r²SCAN+SOC predicts that phosphorus on the tellurium site (PTe) (next to 2 Cu) in YCuTe2 (space group P2/m) (1 of 16 replaced) (remark: doubtful: it includes the strain energy of another functional's geometry) has a ΔE_sub of 0.6 eV.
MS-B86bl gives Mg2CdY3PtCu2 (space group Amm2) a ΔEf of -0.5 eV atom⁻¹.
r²SCAN gives a neutral Na vacancy (site 2 of 2) in Na2LiTlCl6 (space group R3) (40-atom cell, from the pure elements) an energy of formation of 5.5 eV.
TM predicts that neutral interstitial cesium (Cs_i) in Cs2TiSb2 (space group Ibam) (30 atoms per supercell) has a calculated maximum gap around the Fermi energy of 0.232 eV and a calculated HOMO-LUMO gap of 0.232 eV.
HSE predicts that germanium on the carbon site (GeC) in Mo3Al2C (space group P4132) (1 of 4 replaced) (remark: doubtful: it includes the strain energy of another functional's geometry) has a ΔE_sub of 1.8 eV.
r²SCAN gives In2Ta2CO7 (space group P1) (middle dopant pair) (remark: doubtful: the reference from which the result counts may be unsound) an E_int of the pair (< 0 for attraction) of -0.150 eV.
r²SCAN predicts that MgYPt4Al2(11-20) (space group R-3m) (4.3 Å thick film) (remark: doubtful) has a density of states within about 0.2 eV of the Fermi energy of 0.362 states/eV per atom.
HISS gives YHOSe (space group P21/m) a calculated Eg^dir of 4.190 eV.
SOGGA11 gives cadmium on the gallium site (CdGa) (site 3 of 4) in Ga6PSb5 (space group Pmm2) (1 of 24 replaced) a calculated HOMO-LUMO gap of 0.000 eV.
GGA-PBEsol gives a (110) film of Au2Al (about 10 Å thick, with Hg for the outermost Au) (remark: doubtful) a density of states within about 0.2 eV of the Fermi energy of 0.267 states/eV per atom.
TM predicts that neutral hydrogen at an interstitial site (H_i) in PbP2O6 (space group P21/c) (supercell size: 72 atoms, reference: pure elements) (remark: doubtful: it includes the strain energy of another functional's geometry) has an energy of formation of 2.5 eV.
AM05 gives tin on the antimony site (SnSb) in Rb3SbF6 (space group R3) (1 of 4 replaced) a total spin moment per cell of 1 Bohr magnetons and a maximum spin magnetic moment on a single atom of 0.395 Bohr magnetons.
HSE predicts that HfCoSi(0 0 1) (space group Pnma) (3.5 Å thick film) has an electron work function of 3.6 eV.
r²SCAN+SOC predicts that neutral nitrogen at an interstitial site (N_i) in Sc2Pd2Pb (space group P4/mbm) (supercell size: 30 atoms, reference: pure elements) (remark: doubtful: it includes the strain energy of another functional's geometry) has an energy of formation of -0.8 eV.
rVV10 gives antimony on the tellurium site (SbTe) in Hf3S5Te (space group P3m1) (1 of 4 replaced) a density of states within about 0.4 eV of the Fermi energy of 0.231 states/eV per atom.
GGA-PBEsol predicts that phosphorus on the carbon site (PC) (site 2 of 8) in Ta5Ti3C8 (space group R3m) (12.5% P doping) has a density of states within about 0.4 eV of the Fermi energy of 0.360 states/eV per atom.
LDA predicts that the (10-10) surface of Cd5ZnTe6 (space group P31m) (20.4 Å film) (remark: doubtful: it includes the strain energy of another functional's geometry) has a specific surface energy of 0.3 J/m2.
HSE gives Ag2Al (space group C2/m) a density of states within about 0.2 eV of the Fermi energy of 0.247 states/eV per atom.
GGA-PBEsol predicts that a nanosheet of SnGe5S6 (remark: doubtful) has a valence band maximum below the vacuum level of 4.7 eV.
GGA-PBEsol predicts that neutral helium at an interstitial site (He_i) in K2Pd3Se4 (space group Fddd) (supercell size: 36 atoms, reference: pure elements) has an energy of formation of 0.4 eV.
PET-OMat-S (machine-learned potential) predicts that phosphorus on the carbon site (PC) (site 2 of 2) in HfTi7C2N2 (space group Pmm2) (1 of 8 replaced) has a ΔE_sub of 0.4 eV.
r²SCAN+rVV10 predicts that a neutral Na vacancy in post-perovskite NaZnF3 (space group Cmcm) (30-atom cell) (remark: doubtful) has a total spin moment per cell of 0.333 Bohr magnetons and a maximum spin magnetic moment on a single atom of 0.055 Bohr magnetons.
GGA-PBEsol gives Y6AlTe2 (space group P-62m) a density of states within about 0.2 eV of the Fermi energy of 1.652 states/eV per atom, a G_Hill of 29.05 GPa, a modulus of elasticity (Hill average) of 74.89 GPa, a second-order elastic constant C11 of 96.58 GPa, a second-order elastic constant C12 of 48.21 GPa and a second-order elastic constant C13 of 44.80 GPa.
r²SCAN gives germanium on the oxygen site (GeO) in CuO (space group P42/mmc) (5% Ge doping) an a-axis length of 2.936 Å, a unit-cell parameter c of 5.136 Å, an average of the 4 shortest interatomic distances from the doping site of 2.273 Å and a volume change per atom of 3.093 %.